Simulation summary

| Crystal | Space group | System | Functional | Remark | Result |
|---|---|---|---|---|---|
| amorphous Ga-Zn oxide (Ga:Zn = 5:1) | - | Ga atom (bonded to 5 O; to 4 O without the defect; 3.37 Å from the defect) at an O vacancy (charge +2; the missing O was bonded to 3 Ga; nearest metals Ga at 2.6 Å, Ga at 2.7 Å, Ga at 2.8 Å, Ga at 3.0 Å and Ga at 3.4 Å) | HSE06 on r²SCAN geometries | such values missed their lab check; a learned potential made the glass | C_Q(⁷¹Ga) -16.7 MHz |
| TaN(100) (cubic, clean, distorted) | - | O atom (bonded to C and Si, and to Ta of the surface) of intact adsorbed SiMe3(OMe), coverage 0.65 per nm² | RPBE ΔSCF on r²SCAN+rVV10 geometries | not checked against measurements; the thin slab distorts; the surface is metastable, as it has a lower form; the slab is probably too thin, so it may be 0.4 eV off; at best metastable, as a reacted form is lower; the hole is probably overscreened in this small cell | core-level O 1s binding-energy shift (relative to O bonded to C and Si in gaseous SiMe3(OMe), after adding the adsorbate-free surface's work function) -0.30 eV |
| 4H-SiC | P63mc | Mg on Si's site next to interstitial F, 4H polytype, charge +1, spin 1, on the quasi-cubic site of Si, about Cs symmetry, nucleus: C with 3 Si at 1.85 to 1.87 Å and 1 Mg at 2.12 Å, with the most spin, mean of 2 alike | PBEsol on HSE06 geometries | - | carbon-13 contact hyperfine coupling 16.1 MHz; ¹³C anisotropic hyperfine parameter b (A∥ = a + 2b) 19.8 MHz; spin density integrated over the atom's Voronoi cell 0.423 electrons |
| zinc blende ZnS | - | Ti interstitial | DD-RSH-CAM | a lower state may be missing; less sure for a partly filled d or f shell; the guest may have taken a host atom's site; this method missed its lab check | (+/0) CTL above the VBM 3.94 eV; (+/0) CTL below the CBM 0.16 eV |
| aqueous Ge-O scission with HF as the etching species (Ge(OH)F2-OSiH3 cluster for SiGe oxide) | - | 3 further explicit waters, etchant at 1 mol/L, associative path | LC-ωPBE-D3(BJ)/SMD//B3LYP-D4 | this method missed its lab check | first transition-state Gibbs energy referenced to infinitely separated reactants (germanium–fluorine bond formation and 2 hydrogen transfers, 25 °C) 26.6 kJ mol⁻¹; free-energy difference at 25 °C (first intermediate, an adduct, minus separated reactants) -7.0 kJ mol⁻¹; Gibbs energy change from the separated reactants to transition state 2 (formation of the Ge–O bond accompanied by hydrogen transfer) at 25 °C 6.6 kJ mol⁻¹; ΔG(IM2) relative to isolated reactants (adduct, T = 25 °C) -24.5 kJ mol⁻¹; G_rel of the 3rd TS (2 H transfers, T = 25 °C, separated reactants as reference) -2.3 kJ mol⁻¹; Gibbs energy of the third reaction intermediate (adduct) minus the summed Gibbs energies of the individual reactants at 25 °C -7.2 kJ mol⁻¹ |
| hydroxylated MgO(111) surface with 13.1 bridging OH groups per nm² | - | F atom (bonded to W; one of 6 alike) of intact adsorbed WF6, coverage 1.09 per nm² | PBEsol ΔSCF on r²SCAN+rVV10 geometries | its lab check passed, but had no case like this; at best metastable, as a reacted form is lower; a bond of the surface opens; less sure, as electrons probably drifted into a level that the hole pulls down | F 1s BE (vs. E_vac of the adsorbate-free surface, one-point calibration to experiment) 687.26 eV |
| amorphous InGaZnO_x (In/Ga/Zn molar ratio 2/3/1) | - | Ga atom (neighbours O at 1.80, 1.87, 1.87 and 1.91 Å; nearest metal Ga at 3.13 Å), defect-free, quenched sample 4 | LAK ΔSCF on r²SCAN geometries | not checked against measurements; a learned potential made the glass | Ga 2p BE shift vs. mean Ga BE of the defect-free film 0.37 eV |
| alpha-Al2O3 | R-3c | La on Al's site next to interstitial O, charge -1, spin 1/2, about C1 symmetry, nucleus: O with 4 Al at 1.82 to 2.02 Å, 3.9 Å from the atom with the most spin | r²SCAN on HSE06 geometries | this charge is never the stable one | ¹⁷O quadrupole coupling constant 2.08 MHz; spin density integrated over the atom's Voronoi cell 0.026 electrons |
| baddeleyite (zirconium(IV) oxide) | - | Sc–Cl complex (Sc_Zr–Cl_O), charge +1, spin 1/2, on the O site with 3 Zr at a mean 2.09 Å, about C1 symmetry, nucleus: Sc with 6 O at 2.01 to 2.30 Å and 1 Cl at 2.41 Å, part of the defect, 2.3 Å from the atom with the most spin | HSE06 | transition-metal guests' couplings missed their lab check; this charge is never the stable one | smallest-magnitude principal value of the ⁴⁵Sc hyperfine tensor -7.17 MHz; intermediate-magnitude principal value of the ⁴⁵Sc hyperfine tensor -8.36 MHz; largest-magnitude principal value of the ⁴⁵Sc hyperfine tensor -9.19 MHz; core-polarisation contribution to A_iso(⁴⁵Sc) 0.77 MHz |
| amorphous In-Ga-Zn oxide (In:Ga:Zn = 1:2:1) | - | O atom (neighbours Zn at 1.92 Å (which has 3 O), Ga at 2.00 Å (4 O), Zn at 2.10 Å (5 O), In at 2.11 Å (4 O); 2.46 Å from the defect) at an O vacancy holding one H (charge +1; as H on metal; the missing O was bonded to 1 In, 1 Ga and 1 Zn; nearest metals Ga at 1.8 Å, Zn at 2.3 Å, In at 2.6 Å, Ga at 3.2 Å and Zn at 3.3 Å) | LAK on r²SCAN geometries | such values missed their lab check; a learned potential made the glass | NQCC C_Q for ¹⁷O 2.01 MHz; asymmetry parameter η of the electric field gradient tensor 0.66 |
| amorphous oxide of Ga and Zn in the atomic ratio 2:1 | - | O atom (bonded to 3 Ga and 1 Zn; 2.63 Å from the defect) at an O vacancy holding one H (charge +1; as H on metal; the missing O was bonded to 3 Ga; nearest metals Ga at 1.7 Å, Ga at 2.1 Å, Ga at 3.0 Å, Ga at 3.0 Å and Zn at 3.1 Å) | r²SCAN | not checked against measurements; a learned potential made the glass; without the cell's charged background, about 0.2 eV higher per unit of positive charge; with the core hole its sign may differ | initial-state O 1s core-level shift (CLS) from the mean O binding energy in the defect-free film 0.06 eV; ΔE_B(O 1s, initial state) with respect to the same site in the defect-free cell 0.14 eV |
| reaction Si2H6* → 2 SiH3* on Co/Si-terminated CoSi(100) precovered with 3.2 Me-amd per nm² | - | 1.56 nm² cell, Me-amd: N,N'-dimethylacetamidinate | harmonic transition-state theory on optB88-vdW//rev-vdW-DF2 | the same calculation in rev-vdW-DF2 missed its lab check on clean surfaces' barriers; the layer has a lower arrangement that the search missed; the saddle has no imaginary mode on a rigid slab | log10 of the backward rate constant in site⁻¹ s⁻¹ at 300 °C and unit coverages 2.4; log10 of the unblocked reaction probability per gas-surface encounter at 300 °C (no blocking by the layer) -1.4 |